Within r2SCAN-L, LaCuGe (lanthanum copper germanide) (P63/mmc, No. 194) (remark: doubtful: it includes the strain energy of another functional's geometry) is found to have an E_f of -0.72 eV per atom.
Within SevenNet-0 (machine-learned potential), ordered TaSb0.5As0.25P0.25 (P-3m1, No. 164) is found to have an E_f of -0.33 eV per atom.
Sc2FeSn4Ge2 (I4/mmm) was studied in MACE-MPA-0 (machine-learned potential), where its E_f equals -0.15 eV per atom.
ZrTaN2 (zirconium tantalum nitride) (Pmma, No. 51) was studied in WC (remark: doubtful: it includes the strain energy of another functional's geometry), where its E_f equals -1.78 eV per atom.